Task: estimate the DFT (PBEsol) result for FeBe3H4 [P-43m].
Answer: calculated density 2.02 g/cm^3 and energy relative to competing phases 129 meV per atom

Task: estimate the the RPA on formation and cohesion (on r²SCAN's orbitals) result for rock-salt LaAs [Fm-3m] (remark: from grey As).
Answer: RPA-calculated E_form -1.67 eV per atom
Experimentally, it has a formation enthalpy of -1.58 eV/atom (NaCl structure).